Simulation summary

MgSe2 in C2/m
functional: DFT-LDA
remark: doubtful: it includes the strain energy of another functional's geometry
formation energy from the elements: -0.7 eV/atom

Ge2O3 in R-3
functional: GGA-PBEsol
remark: doubtful: it includes the strain energy of another functional's geometry
formation energy from the elements: -1.5 eV/atom